Relaxed structures from a DFT study of a neutral In atom on Si's site in clean Si(001)-2×1, strained by +1.5% in its plane

They can include metastable forms and reference structures, such as a clean host or a free molecule. Learned potentials proposed many of the starting structures, and made any amorphous part.

A slab (H32InSi223, net moment 1 μB), relaxed in r2SCAN+rVV10 with the first 64 atoms held:
256
Lattice="15.6054 0 0 0 15.6054 0 0 0 32.5" pbc="T T F"
H 1.144 1.951 6
H 2.758 1.951 6
H 5.045 1.951 6
H 6.659 1.951 6
H 8.946 1.951 6
H 10.56 1.951 6
H 12.848 1.951 6
H 14.462 1.951 6
H 1.144 5.852 6
H 2.758 5.852 6
H 5.045 5.852 6
H 6.659 5.852 6
H 8.946 5.852 6
H 10.56 5.852 6
H 12.848 5.852 6
H 14.462 5.852 6
H 1.144 9.753 6
H 2.758 9.753 6
H 5.045 9.753 6
H 6.659 9.753 6
H 8.946 9.753 6
H 10.56 9.753 6
H 12.848 9.753 6
H 14.462 9.753 6
H 1.144 13.655 6
H 2.758 13.655 6
H 5.045 13.655 6
H 6.659 13.655 6
H 8.946 13.655 6
H 10.56 13.655 6
H 12.848 13.655 6
H 14.462 13.655 6
Si 0 1.951 6.955
Si 3.901 1.951 6.955
Si 7.803 1.951 6.955
Si 11.704 1.951 6.955
Si 0 5.852 6.955
Si 3.901 5.852 6.955
Si 7.803 5.852 6.955
Si 11.704 5.852 6.955
Si 0 9.753 6.955
Si 3.901 9.753 6.955
Si 7.803 9.753 6.955
Si 11.704 9.753 6.955
Si 0 13.655 6.955
Si 3.901 13.655 6.955
Si 7.803 13.655 6.955
Si 11.704 13.655 6.955
Si 0 0 8.3
Si 3.901 0 8.3
Si 7.803 0 8.3
Si 11.704 0 8.3
Si 0 3.901 8.3
Si 3.901 3.901 8.3
Si 7.803 3.901 8.3
Si 11.704 3.901 8.3
Si 0 7.803 8.3
Si 3.901 7.803 8.3
Si 7.803 7.803 8.3
Si 11.704 7.803 8.3
Si 0 11.704 8.3
Si 3.901 11.704 8.3
Si 7.803 11.704 8.3
Si 11.704 11.704 8.3
Si 1.951 0 9.64
Si 5.852 0 9.646
Si 9.753 0 9.639
Si 13.654 0 9.646
Si 1.951 3.901 9.64
Si 5.853 3.902 9.646
Si 9.754 3.902 9.638
Si 13.654 3.902 9.646
Si 1.95 7.803 9.639
Si 5.852 7.803 9.646
Si 9.753 7.803 9.638
Si 13.654 7.803 9.646
Si 1.951 11.704 9.64
Si 5.853 11.703 9.646
Si 9.754 11.703 9.638
Si 13.654 11.703 9.646
Si 1.951 1.951 10.981
Si 5.853 1.951 10.991
Si 9.753 1.951 10.978
Si 13.653 1.952 10.991
Si 1.951 5.853 10.98
Si 5.853 5.852 10.992
Si 9.753 5.852 10.978
Si 13.654 5.852 10.993
Si 1.951 9.753 10.98
Si 5.853 9.753 10.992
Si 9.753 9.753 10.979
Si 13.654 9.753 10.993
Si 1.951 13.655 10.981
Si 5.853 13.654 10.991
Si 9.753 13.654 10.978
Si 13.653 13.654 10.991
Si 0.005 1.952 12.328
Si 3.896 1.952 12.329
Si 7.812 1.952 12.329
Si 11.694 1.952 12.329
Si 0.007 5.852 12.33
Si 3.895 5.854 12.329
Si 7.812 5.852 12.329
Si 11.695 5.853 12.33
Si 0.007 9.753 12.33
Si 3.895 9.752 12.329
Si 7.812 9.753 12.33
Si 11.695 9.753 12.33
Si 0.005 13.653 12.328
Si 3.896 13.654 12.329
Si 7.812 13.653 12.329
Si 11.695 13.654 12.329
Si 0.007 0 13.668
Si 3.898 0 13.672
Si 7.82 0 13.669
Si 11.692 0 13.672
Si 0.006 3.902 13.674
Si 3.889 3.903 13.672
Si 7.813 3.902 13.674
Si 11.686 3.903 13.673
Si 0.013 7.802 13.674
Si 3.897 7.803 13.675
Si 7.821 7.802 13.674
Si 11.695 7.803 13.676
Si 0.006 11.703 13.674
Si 3.889 11.703 13.672
Si 7.813 11.703 13.674
Si 11.687 11.703 13.673
Si 1.951 0 15.026
Si 5.864 0 14.991
Si 9.756 0 15.043
Si 13.652 0 14.993
Si 1.948 3.902 15.038
Si 5.85 3.904 14.992
Si 9.75 3.903 15.046
Si 13.646 3.903 14.991
Si 1.955 7.803 15.04
Si 5.862 7.803 14.994
Si 9.758 7.803 15.048
Si 13.657 7.803 14.994
Si 1.948 11.703 15.038
Si 5.85 11.701 14.992
Si 9.75 11.702 15.046
Si 13.646 11.702 14.991
Si 5.857 1.953 16.322
Si 13.646 1.953 16.324
Si 5.861 5.853 16.329
Si 13.651 5.852 16.327
Si 5.861 9.752 16.328
Si 13.651 9.754 16.327
Si 5.857 13.653 16.323
Si 13.646 13.652 16.325
Si 1.947 1.945 16.382
Si 9.752 1.95 16.399
Si 1.953 5.852 16.394
Si 9.756 5.853 16.405
Si 1.953 9.753 16.394
Si 9.756 9.753 16.405
Si 1.947 13.661 16.382
Si 9.752 13.655 16.398
Si 3.935 1.94 17.684
Si 15.566 1.948 17.69
Si 7.767 1.957 17.71
Si 11.735 1.955 17.712
Si 3.945 5.852 17.701
Si 7.77 5.854 17.718
Si 11.743 5.856 17.716
Si 15.568 5.85 17.698
Si 11.743 9.749 17.716
Si 3.945 9.753 17.701
Si 7.77 9.752 17.718
Si 15.568 9.756 17.698
Si 7.767 13.649 17.71
Si 3.935 13.665 17.685
Si 11.735 13.65 17.713
Si 15.566 13.658 17.69
Si 3.929 0 19.042
Si 7.715 0 19.042
Si 15.522 0 19.033
Si 3.974 3.885 19.019
Si 15.575 3.893 19.035
Si 15.527 7.803 19.035
Si 3.973 11.72 19.019
Si 15.574 11.712 19.035
Si 11.733 0 19.052
Si 7.78 3.904 19.068
Si 11.775 3.906 19.062
Si 3.942 7.802 19.05
Si 7.739 7.803 19.068
Si 11.738 7.803 19.069
Si 7.78 11.701 19.068
Si 11.774 11.699 19.062
Si 1.913 0 20.258
Si 9.712 0.001 20.26
Si 1.984 3.895 20.251
Si 9.787 3.921 20.319
Si 1.92 7.803 20.257
Si 9.733 7.803 20.313
Si 1.983 11.71 20.251
Si 9.787 11.685 20.319
Si 5.817 0 20.506
Si 13.631 0 20.502
Si 5.859 3.875 20.481
Si 13.692 3.891 20.497
Si 5.833 7.802 20.517
Si 13.643 7.802 20.509
Si 5.859 11.73 20.482
Si 13.692 11.715 20.497
Si 1.951 1.95 21.572
Si 9.752 1.94 21.596
Si 1.949 5.847 21.563
Si 1.949 9.758 21.563
Si 1.951 13.655 21.572
Si 9.752 13.666 21.595
Si 9.775 5.874 21.658
Si 9.775 9.732 21.658
Si 5.851 1.944 21.904
Si 13.663 1.944 21.894
Si 5.808 5.812 21.86
Si 13.671 5.834 21.879
Si 5.807 9.792 21.86
Si 13.672 9.771 21.879
Si 5.851 13.662 21.904
Si 13.663 13.661 21.895
Si 0.124 1.845 23.113
Si 7.914 1.787 23.139
Si 11.6 2.033 23.121
Si 3.778 2.051 23.114
Si 3.766 5.735 23.105
Si 7.832 5.731 23.1
Si 11.644 5.801 23.137
Si 0.125 5.945 23.097
Si 0.125 9.659 23.098
Si 11.644 9.805 23.137
Si 3.765 9.871 23.106
Si 7.831 9.872 23.101
Si 3.777 13.556 23.114
Si 11.6 13.574 23.12
Si 0.124 13.758 23.113
Si 7.914 13.817 23.139
Si 2.897 0 23.844
Si 8.849 3.788 23.805
Si 1.002 3.897 23.84
Si 2.909 7.803 23.823
Si 1.003 11.707 23.841
Si 8.847 11.815 23.804
Si 10.709 0.001 23.871
In 8.806 7.802 24.267
Si 11.379 7.803 24.363
Si 0.673 -0.001 24.529
Si 3.227 3.896 24.533
Si 11.065 3.903 24.494
Si 0.684 7.802 24.495
Si 3.228 11.71 24.534
Si 11.063 11.703 24.491
Si 8.473 0 24.592

A slab (H32InSi223, net moment 1 μB), relaxed in r2SCAN+rVV10 with the first 64 atoms held:
256
Lattice="15.6054 0 0 0 15.6054 0 0 0 32.5" pbc="T T F"
H 1.144 1.951 6
H 2.758 1.951 6
H 5.045 1.951 6
H 6.659 1.951 6
H 8.946 1.951 6
H 10.56 1.951 6
H 12.848 1.951 6
H 14.462 1.951 6
H 1.144 5.852 6
H 2.758 5.852 6
H 5.045 5.852 6
H 6.659 5.852 6
H 8.946 5.852 6
H 10.56 5.852 6
H 12.848 5.852 6
H 14.462 5.852 6
H 1.144 9.753 6
H 2.758 9.753 6
H 5.045 9.753 6
H 6.659 9.753 6
H 8.946 9.753 6
H 10.56 9.753 6
H 12.848 9.753 6
H 14.462 9.753 6
H 1.144 13.655 6
H 2.758 13.655 6
H 5.045 13.655 6
H 6.659 13.655 6
H 8.946 13.655 6
H 10.56 13.655 6
H 12.848 13.655 6
H 14.462 13.655 6
Si 0 1.951 6.955
Si 3.901 1.951 6.955
Si 7.803 1.951 6.955
Si 11.704 1.951 6.955
Si 0 5.852 6.955
Si 3.901 5.852 6.955
Si 7.803 5.852 6.955
Si 11.704 5.852 6.955
Si 0 9.753 6.955
Si 3.901 9.753 6.955
Si 7.803 9.753 6.955
Si 11.704 9.753 6.955
Si 0 13.655 6.955
Si 3.901 13.655 6.955
Si 7.803 13.655 6.955
Si 11.704 13.655 6.955
Si 0 0 8.3
Si 3.901 0 8.3
Si 7.803 0 8.3
Si 11.704 0 8.3
Si 0 3.901 8.3
Si 3.901 3.901 8.3
Si 7.803 3.901 8.3
Si 11.704 3.901 8.3
Si 0 7.803 8.3
Si 3.901 7.803 8.3
Si 7.803 7.803 8.3
Si 11.704 7.803 8.3
Si 0 11.704 8.3
Si 3.901 11.704 8.3
Si 7.803 11.704 8.3
Si 11.704 11.704 8.3
Si 5.853 0 9.646
Si 9.753 0 9.639
Si 13.654 0 9.646
Si 1.951 3.902 9.639
Si 5.853 3.902 9.646
Si 9.754 3.902 9.639
Si 13.654 3.902 9.646
Si 1.951 7.802 9.639
Si 5.852 7.803 9.645
Si 9.753 7.802 9.638
Si 13.654 7.803 9.646
Si 1.952 11.703 9.639
Si 5.853 11.704 9.646
Si 9.753 11.704 9.638
Si 13.654 11.704 9.646
Si 1.95 15.603 9.641
Si 1.951 1.951 10.98
Si 5.853 1.952 10.992
Si 9.753 1.951 10.978
Si 13.654 1.951 10.993
Si 1.951 5.853 10.981
Si 5.853 5.853 10.993
Si 9.753 5.853 10.978
Si 13.653 5.853 10.993
Si 1.952 9.753 10.978
Si 5.854 9.753 10.991
Si 9.753 9.753 10.977
Si 13.653 9.754 10.991
Si 1.951 13.651 10.983
Si 5.854 13.654 10.993
Si 9.752 13.654 10.978
Si 13.652 13.655 10.992
Si 0.007 1.952 12.328
Si 3.895 1.953 12.329
Si 7.812 1.952 12.33
Si 11.694 1.951 12.329
Si 0.006 5.854 12.33
Si 3.895 5.855 12.33
Si 7.812 5.853 12.33
Si 11.694 5.854 12.33
Si 0.008 9.753 12.324
Si 3.896 9.753 12.326
Si 7.812 9.753 12.328
Si 11.694 9.752 12.328
Si 0.003 13.649 12.329
Si 3.898 13.654 12.332
Si 7.812 13.653 12.331
Si 11.692 13.653 12.33
Si 3.899 0.003 13.673
Si 7.821 0 13.672
Si 11.693 -0.001 13.672
Si 0.005 3.903 13.673
Si 3.889 3.904 13.672
Si 7.812 3.903 13.675
Si 11.685 3.903 13.672
Si 0.014 7.807 13.67
Si 3.897 7.806 13.674
Si 7.82 7.804 13.674
Si 11.692 7.804 13.675
Si -0.001 11.697 13.674
Si 3.893 11.7 13.673
Si 7.813 11.7 13.675
Si 11.682 11.7 13.673
Si 0.018 15.603 13.666
Si 1.958 0.006 15.036
Si 5.863 0.003 14.993
Si 9.757 0 15.045
Si 1.947 3.91 15.037
Si 5.849 3.905 14.993
Si 9.749 3.903 15.047
Si 13.644 3.901 14.991
Si 1.954 7.814 15.037
Si 5.861 7.805 14.994
Si 9.756 7.803 15.049
Si 13.657 7.804 14.989
Si 1.946 11.712 15.028
Si 5.855 11.696 14.998
Si 13.637 11.684 14.996
Si 13.662 15.595 14.979
Si 9.747 11.695 15.051
Si 13.656 1.938 16.308
Si 5.86 1.955 16.327
Si 5.855 5.857 16.326
Si 13.651 5.857 16.319
Si 5.863 9.746 16.341
Si 13.624 9.736 16.346
Si 13.661 13.642 16.31
Si 5.858 13.653 16.32
Si 1.954 1.96 16.388
Si 9.755 1.952 16.402
Si 1.951 5.864 16.388
Si 9.751 5.853 16.405
Si 9.746 9.746 16.417
Si 1.943 9.771 16.384
Si 1.96 13.658 16.385
Si 9.755 13.65 16.396
Si 11.752 1.928 17.695
Si 3.942 1.969 17.696
Si 7.769 1.962 17.718
Si 15.565 1.955 17.686
Si 3.937 5.879 17.697
Si 7.762 5.855 17.716
Si 11.744 5.852 17.707
Si 15.566 5.863 17.691
Si 7.771 9.734 17.744
Si 3.931 9.784 17.69
Si 15.558 9.77 17.69
Si 7.765 13.649 17.704
Si 11.753 13.631 17.688
Si 3.947 13.67 17.698
Si 15.576 13.653 17.685
Si 11.711 9.711 17.757
Si 3.941 0.019 19.036
Si 15.541 -0.001 19.017
Si 3.987 3.927 19.03
Si 11.817 3.89 19.015
Si 15.577 3.908 19.028
Si 3.909 7.844 19.027
Si 15.509 7.822 19.02
Si 3.992 11.727 19.047
Si 15.577 11.714 19.043
Si 7.727 15.603 19.042
Si 11.751 15.571 19.032
Si 7.782 3.915 19.071
Si 11.67 7.745 19.133
Si 7.715 7.774 19.103
Si 7.772 11.704 19.062
Si 11.784 11.694 19.052
Si 9.839 3.835 20.236
Si 1.982 3.912 20.246
Si 1.895 7.831 20.246
Si 9.737 15.512 20.247
Si 1.926 0.013 20.251
Si 9.787 11.645 20.278
Si 1.99 11.717 20.261
Si 9.656 7.626 20.435
Si 5.825 0.034 20.5
Si 13.697 3.918 20.498
Si 5.869 3.951 20.508
Si 13.627 7.822 20.497
Si 5.773 7.851 20.502
Si 5.886 11.736 20.526
Si 13.69 11.719 20.505
Si 13.652 15.593 20.474
Si 9.779 1.871 21.497
Si 1.884 5.872 21.536
Si 1.967 1.965 21.566
Si 9.752 9.684 21.592
Si 1.951 9.769 21.58
Si 9.757 13.588 21.618
Si 1.958 13.671 21.568
Si 13.714 1.94 21.843
Si 9.786 5.574 21.796
Si 5.862 1.997 21.875
Si 5.696 5.917 21.867
Si 13.706 5.886 21.885
Si 5.863 9.792 21.924
Si 13.66 9.771 21.888
Si 5.856 13.705 21.906
Si 13.669 13.672 21.897
Si 7.98 2.023 22.988
Si 11.649 1.978 23.013
Si 0.142 1.852 23.102
Si 3.798 2.087 23.108
Si 3.671 5.782 23.058
Si 0.122 5.98 23.115
Si 0.118 9.67 23.114
Si 3.784 9.885 23.13
Si 7.967 9.87 23.119
Si 11.598 9.883 23.098
Si 3.783 13.588 23.11
Si 11.61 13.563 23.134
Si 0.135 13.775 23.109
Si 11.713 5.875 23.163
Si 7.896 13.938 23.17
In 7.516 6.352 23.654
Si 2.911 0.038 23.837
Si 10.697 0.003 23.821
Si 0.992 3.916 23.828
Si 8.727 4.144 23.752
Si 2.867 7.844 23.841
Si 1.002 11.721 23.843
Si 8.841 11.931 23.791
Si 10.704 7.89 23.903
Si 11.003 3.904 24.207
Si 0.687 0.016 24.527
Si 8.478 0.216 24.501
Si 3.213 3.94 24.504
Si 0.648 7.829 24.538
Si 3.228 11.739 24.526
Si 11.056 11.728 24.556
Si 8.617 8.318 24.834

A slab (H32InSi223, net moment 1 μB), relaxed in r2SCAN+rVV10 with the first 64 atoms held:
256
Lattice="15.6054 0 0 0 15.6054 0 0 0 32.5" pbc="T T F"
H 1.144 1.951 6
H 2.758 1.951 6
H 5.045 1.951 6
H 6.659 1.951 6
H 8.946 1.951 6
H 10.56 1.951 6
H 12.848 1.951 6
H 14.462 1.951 6
H 1.144 5.852 6
H 2.758 5.852 6
H 5.045 5.852 6
H 6.659 5.852 6
H 8.946 5.852 6
H 10.56 5.852 6
H 12.848 5.852 6
H 14.462 5.852 6
H 1.144 9.753 6
H 2.758 9.753 6
H 5.045 9.753 6
H 6.659 9.753 6
H 8.946 9.753 6
H 10.56 9.753 6
H 12.848 9.753 6
H 14.462 9.753 6
H 1.144 13.655 6
H 2.758 13.655 6
H 5.045 13.655 6
H 6.659 13.655 6
H 8.946 13.655 6
H 10.56 13.655 6
H 12.848 13.655 6
H 14.462 13.655 6
Si 0 1.951 6.955
Si 3.901 1.951 6.955
Si 7.803 1.951 6.955
Si 11.704 1.951 6.955
Si 0 5.852 6.955
Si 3.901 5.852 6.955
Si 7.803 5.852 6.955
Si 11.704 5.852 6.955
Si 0 9.753 6.955
Si 3.901 9.753 6.955
Si 7.803 9.753 6.955
Si 11.704 9.753 6.955
Si 0 13.655 6.955
Si 3.901 13.655 6.955
Si 7.803 13.655 6.955
Si 11.704 13.655 6.955
Si 0 0 8.3
Si 3.901 0 8.3
Si 7.803 0 8.3
Si 11.704 0 8.3
Si 0 3.901 8.3
Si 3.901 3.901 8.3
Si 7.803 3.901 8.3
Si 11.704 3.901 8.3
Si 0 7.803 8.3
Si 3.901 7.803 8.3
Si 7.803 7.803 8.3
Si 11.704 7.803 8.3
Si 0 11.704 8.3
Si 3.901 11.704 8.3
Si 7.803 11.704 8.3
Si 11.704 11.704 8.3
Si 1.952 0.001 9.638
Si 5.853 0 9.646
Si 9.753 0 9.638
Si 13.654 0 9.646
Si 1.951 3.902 9.639
Si 5.852 3.901 9.645
Si 9.753 3.902 9.638
Si 13.654 3.901 9.646
Si 1.951 7.802 9.639
Si 5.853 7.802 9.646
Si 9.754 7.802 9.639
Si 13.654 7.802 9.647
Si 1.95 11.706 9.641
Si 5.853 11.704 9.646
Si 9.753 11.704 9.639
Si 13.654 11.704 9.646
Si 1.952 1.951 10.978
Si 5.854 1.951 10.991
Si 9.753 1.951 10.977
Si 13.653 1.95 10.991
Si 1.951 5.851 10.981
Si 5.853 5.851 10.993
Si 9.753 5.851 10.978
Si 13.653 5.851 10.993
Si 1.951 9.753 10.98
Si 5.854 9.752 10.992
Si 9.753 9.753 10.978
Si 13.654 9.752 10.993
Si 1.951 13.659 10.983
Si 5.854 13.655 10.993
Si 9.752 13.656 10.978
Si 13.652 13.655 10.992
Si 0.008 1.95 12.324
Si 3.896 1.951 12.326
Si 7.812 1.951 12.328
Si 11.693 1.953 12.328
Si 0.006 5.85 12.33
Si 3.895 5.849 12.33
Si 7.812 5.851 12.33
Si 11.694 5.851 12.33
Si 0.008 9.751 12.328
Si 3.896 9.752 12.328
Si 7.811 9.751 12.33
Si 11.694 9.753 12.329
Si 0.004 13.66 12.329
Si 3.898 13.655 12.332
Si 7.812 13.656 12.331
Si 11.692 13.657 12.33
Si -0.001 0.006 13.674
Si 3.893 0.004 13.672
Si 7.812 0.003 13.675
Si 11.681 0.004 13.673
Si 0.014 3.896 13.67
Si 3.897 3.898 13.674
Si 7.82 3.899 13.674
Si 11.692 3.901 13.675
Si 0.006 7.8 13.674
Si 3.89 7.801 13.672
Si 7.812 7.801 13.675
Si 11.685 7.802 13.672
Si 0.019 11.706 13.666
Si 3.899 11.702 13.673
Si 7.82 11.703 13.672
Si 11.693 11.706 13.672
Si 5.854 0.008 14.998
Si 13.636 0.02 14.996
Si 1.955 3.889 15.037
Si 5.861 3.899 14.994
Si 9.755 3.902 15.05
Si 13.657 3.9 14.988
Si 1.948 7.794 15.037
Si 5.85 7.799 14.994
Si 9.748 7.801 15.047
Si 13.644 7.804 14.99
Si 1.958 11.698 15.036
Si 5.863 11.701 14.993
Si 9.756 11.704 15.045
Si 13.662 11.715 14.978
Si 1.946 15.597 15.027
Si 9.746 0.009 15.051
Si 5.862 1.958 16.341
Si 13.624 1.968 16.346
Si 5.855 5.847 16.327
Si 13.651 5.847 16.318
Si 5.861 9.748 16.328
Si 13.656 9.766 16.307
Si 5.857 13.656 16.319
Si 13.66 13.668 16.309
Si 1.944 1.932 16.384
Si 9.745 1.959 16.417
Si 1.952 5.839 16.388
Si 9.75 5.851 16.406
Si 1.955 9.744 16.388
Si 9.754 9.752 16.402
Si 1.96 13.651 16.385
Si 9.753 13.659 16.396
Si 3.931 1.919 17.692
Si 15.558 1.935 17.688
Si 7.77 1.971 17.745
Si 3.938 5.823 17.698
Si 15.567 5.842 17.689
Si 7.762 5.851 17.718
Si 11.743 5.852 17.706
Si 3.943 9.733 17.697
Si 7.77 9.743 17.721
Si 15.566 9.748 17.685
Si 11.753 9.776 17.694
Si 3.947 13.639 17.698
Si 7.764 13.661 17.704
Si 11.751 13.678 17.686
Si 15.576 13.657 17.683
Si 11.71 1.995 17.757
Si 11.782 0.011 19.05
Si 3.91 3.858 19.03
Si 15.51 3.882 19.017
Si 3.989 7.774 19.032
Si 11.82 7.815 19.013
Si 15.578 7.796 19.027
Si 3.942 11.684 19.037
Si 7.726 11.709 19.043
Si 11.749 11.738 19.031
Si 15.541 11.705 19.014
Si 3.992 15.581 19.048
Si 15.578 15.595 19.041
Si 7.772 0.001 19.063
Si 7.715 3.931 19.105
Si 11.668 3.961 19.133
Si 7.784 7.79 19.076
Si 1.893 3.871 20.246
Si 1.983 7.789 20.245
Si 9.844 7.874 20.237
Si 1.926 11.689 20.25
Si 9.735 11.8 20.249
Si 9.786 0.062 20.278
Si 1.989 15.59 20.261
Si 9.654 4.085 20.438
Si 5.774 3.852 20.506
Si 13.628 3.883 20.492
Si 5.87 7.752 20.512
Si 13.698 7.787 20.495
Si 5.825 11.671 20.502
Si 13.651 11.715 20.47
Si 5.887 15.573 20.529
Si 13.69 15.591 20.501
Si 1.883 5.83 21.537
Si 9.782 9.837 21.501
Si 1.946 1.932 21.581
Si 9.753 2.025 21.589
Si 1.967 9.737 21.565
Si 1.957 13.635 21.567
Si 9.758 13.726 21.62
Si 9.794 6.141 21.801
Si 13.712 9.764 21.841
Si 5.864 1.91 21.928
Si 13.66 1.934 21.881
Si 5.698 5.785 21.874
Si 13.708 5.818 21.88
Si 5.862 9.706 21.876
Si 5.857 13.605 21.91
Si 13.669 13.637 21.891
Si 7.981 9.675 22.988
Si 11.651 9.725 23.017
Si 3.779 1.816 23.13
Si 7.972 1.835 23.12
Si 11.6 1.825 23.092
Si 0.11 2.029 23.117
Si 0.12 5.721 23.114
Si 3.67 5.92 23.059
Si 3.796 9.617 23.108
Si 0.141 9.847 23.098
Si 0.131 13.53 23.105
Si 3.78 13.72 23.112
Si 11.613 13.747 23.132
Si 11.72 5.831 23.164
Si 7.898 13.372 23.175
In 7.51 5.351 23.674
Si 8.737 7.551 23.735
Si 2.862 3.858 23.839
Si 0.99 7.784 23.828
Si 2.905 11.665 23.837
Si 10.702 11.701 23.823
Si 8.85 15.378 23.79
Si 0.995 15.584 23.842
Si 10.71 3.817 23.9
Si 11.006 7.798 24.212
Si 0.643 3.872 24.537
Si 3.211 7.764 24.503
Si 8.483 11.485 24.498
Si 0.679 11.683 24.525
Si 3.219 15.568 24.526
Si 11.067 15.585 24.553
Si 8.626 3.383 24.837
